First-principles data

Crystal & Space group & Method & Result \\
\hline
HfNb$_2$O$_7$ & I4mm & r²SCAN+rVV10 & density 6.19 g/cm³; energy above competing phases 304 meV/atom; cohesive energy 6.92 eV/atom \\
PbBiTe$_3$ & R$\bar{3}$ & r²SCAN+rVV10 & density 7.32 g/cm³; energy above competing phases 216 meV/atom; cohesive energy 2.75 eV/atom; states at Fermi level 0.05 per eV per atom \\